First-principles data

Compound  Case  Functional  Remark  Transition-state energy relative to the separately adsorbed reactants [eV]
reaction Ru(cymene)(chd)* + O* → Ru(cymene)* + cyclo[CH(O)CH2CH2CHCHCH]* on Ru(0001)  chd: 1,3-cyclohexadiene, cymene: p-cymene  RPBE//rev-vdW-DF2  the path may rise further; the barrier may be too low, as DFT didn't follow the whole path; only an estimate, as no saddle converged  2.15